G₀W₀@r²SCAN + r²SCAN relaxation energies gives F at an interstitial site in ferroelectric strontium bismuth tantalate (remark: a lower state may be missing; the host's gap is unsure; the carriers probably lie mostly on the host's atoms; the guest may have taken a host atom's site; not converged with the cell's size; not checked against measurements) an ε(3+/4+) − E_v of 0.80 eV. r²SCAN gives an Os-for-Sn substitution in tetragonal rutile tin dioxide (most favourable atomic arrangement for each defect charge) (remark: not checked against measurements) an ε(+/2+) − E_v of 0.40 eV, a pressure coefficient of ε(+2/+1) − E_V of 4 meV/GPa and a ∂(E_CBM − ε(+2/+1))/∂P of 50 meV/GPa. DD-RSH-CAM gives a Mo-for-Al substitution in luzonite AlAs4Ga3 [P-43m, No. 215] (atomically ordered alloy) (remark: less sure for a partly filled d or f shell) an ε(0/+) − E_v of 0.89 eV, an E_c − ε(0/+) of 1.00 eV, an ε(−/0) − E_v of 1.40 eV and an E_c − ε(−/0) of 0.49 eV. DD-r²SCAN gives Ga on Si's site in 3C-SiC [F-43m] (net spin 1 μB at charge 0 and 0 μB at charge -1) an ε(−/0) − E_v of 0.43 eV and an E_c − ε(−/0) of 2.17 eV. When SiC (3C, F-43m) is measured, the defect level above the valence band is 0.344 eV (for Ga, 300 K, acceptor) and the defect level above the valence band is 343 meV (for Ga, acceptor, photoluminescence). r²SCAN with HSE06 band edges predicts that an Ag-for-Si substitution in zircon-type hafnium silicate (remark: less sure for a partly filled d or f shell; the host's gap may be too narrow) has an ε(0/+) − E_v of 1.21 eV, an E_c − ε(0/+) of 6.03 eV, an ε(−/0) − E_v of 1.91 eV, an E_c − ε(−/0) of 5.34 eV, an ε(2−/−) − E_v of 3.23 eV and an E_c − ε(2−/−) of 4.01 eV. HSE gives an Mo atom at an interstitial site inside a suspended 2H-WS2 monolayer (remark: the same atoms are lower as another defect; a charge is only barely stable; such values missed their lab check) an ε(−/0) − E_v of 2.33 eV, an E_c − ε(−/0) of 0.03 eV and an ε(0/-1) − E_vac of -3.79 eV. r²SCAN with HSE06 band edges predicts that a Re-for-Al substitution in magnesium aluminate spinel (remark: spin-orbit coupling matters here, and is left out; less sure for a partly filled d or f shell; an unsure finite-size correction; the host's gap may be too narrow) has an ε(2+/3+) − E_v of 0.88 eV and an E_c − ε(2+/3+) of 6.30 eV. HSE predicts that an Au-for-La substitution in rhombohedral lanthanum aluminate [R-3c, No. 167] (remark: spin-orbit coupling matters here, and is left out; less sure for a partly filled d or f shell; r2SCAN misplaces the host's 4f levels; the host's gap may be too narrow) has an ε(3−/2−) − E_v of 5.02 eV and an E_c − ε(3−/2−) of 0.45 eV. HSE gives a pair made of an O-for-As substitution and a Ga monovacancy in zinc-blende gallium arsenide [F-43m, No. 216] (total spin moment of 2 μB in the 0 charge state and 1 μB in the -1 charge state) an ε(−/0) − E_v of 0.20 eV and an E_c − ε(−/0) of 1.15 eV. DD-r²SCAN predicts that a pair made of substitutional In and substitutional Te in diamond cubic silicon (most favourable atomic arrangement for each defect charge) has an ε(0/+) − E_v of 0.98 eV, a pressure coefficient of ε(+1/0) − E_V of -8 meV/GPa and a ∂(E_CBM − ε(+1/0))/∂P of -9 meV/GPa. rev-vdW-DF2 gives free-standing 2H-phase WTe2 monolayer with one Te atom replaced by OH (remark: the same atoms are lower as another defect; such values missed their lab check) an ε(0/+) − E_v of 0.56 eV, an E_c − ε(0/+) of 0.53 eV, an ε(+1/0) − E_vac of -4.33 eV, an ε(−/0) − E_v of 1.12 eV, an E_c − ε(−/0) of -0.02 eV and an ε(0/-1) − E_vac of -3.78 eV. HSE gives a pair made of a Ge-for-Si substitution and a N monovacancy in beta-silicon nitride (most favourable atomic arrangement for each defect charge) (remark: its two charges lie on unlike sites or axes; not checked against measurements) an ε(0/+) − E_v of 2.71 eV, a pressure coefficient of ε(+1/0) − E_V of -5 meV/GPa and a ∂(E_CBM − ε(+1/0))/∂P of 18 meV/GPa. r²SCAN gives interstitial O in amorphous In-Ga oxide (In:Ga = 1:1) (at a site where it rests at charge 0 as a peroxide ion, with O bonded to In at 2.17 Å, In at 2.19 Å, and O bonded to Ga at 1.96 Å, Ga at 2.20 Å, In at 2.29 Å) (remark: a learned potential made the glass; not checked against measurements, and a related check on crystals missed; a single hole may be bound too weakly; one site in one model; includes a lasting rearrangement of the glass) an ε(2−/−) − E_v of 0.53 eV. r²SCAN predicts that a pair made of a Sr-for-Hf substitution and an O monovacancy in monoclinic hafnium oxide (most favourable atomic arrangement for each defect charge) (remark: not checked against measurements) has an ε(2−/−) − E_v of 4.20 eV, a pressure coefficient of ε(-1/-2) − E_V of 14 meV/GPa and a ∂(E_CBM − ε(-1/-2))/∂P of -9 meV/GPa. DD-RSH-CAM gives a Se-for-N substitution in silicon carbodiimide nitride [Aea2, No. 41] (site 8b, first coordination shell 1 × C, average site–C distance 1.21 Å) (remark: this method missed its lab check) an ε(0/+) − E_v of 3.51 eV, an E_c − ε(0/+) of 3.95 eV, an ε(−/0) − E_v of 4.57 eV and an E_c − ε(−/0) of 2.89 eV. r²SCAN with HSE06 band edges gives a vanadium-for-Te substitution in α-tellurium dioxide (remark: less sure for a partly filled d or f shell; a charge may not be stable; the host's gap may be too narrow; this method missed its lab check) an ε(2−/−) − E_v of 3.12 eV, an E_c − ε(2−/−) of 1.04 eV, an ε(3−/2−) − E_v of 3.19 eV and an E_c − ε(3−/2−) of 0.98 eV.